Calculated properties

C₉H₁₂N₄S (#2) by r2SCAN → r²SCAN energy gap without spin-orbit interaction 2.34 eV
HfCuTlSe₃ (#63) by r2SCAN → r²SCAN energy gap without spin-orbit interaction 0.71 eV
CaSbS₂Br (#12) by r2SCAN → r²SCAN energy gap without spin-orbit interaction 1.84 eV
YbB₄O₇ (#31) by r2SCAN → r²SCAN energy gap without spin-orbit interaction 2.29 eV